SrIrZn2 (P63/mmc) by r2SCAN => lattice parameter along the a axis 4.311 Å, lattice constant c 10.69 Å
PtIn2 (Fm-3m), Sc substituting for In, 1 in 16 by r2SCAN => lattice parameter along the a axis 6.405 Å, average nearest-neighbor distance at the 4-coordinate dopant site 2.743 Å, lattice volume change on a per-atom basis 0.080 %
Mo2Se8TiW (#25) by r2SCAN+rVV10 => lattice parameter along the a axis 3.335 Å, lattice constant b 12.95 Å, lattice constant c 5.813 Å
eulytine (Bi4O12Si3), Te substitutional on Bi (TeBi), 1 in 8 by r2SCAN => lattice parameter along the a axis 10.33 Å, average nearest-neighbor distance at the 3-coordinate dopant site 2.049 Å, lattice volume change on a per-atom basis 0.629 %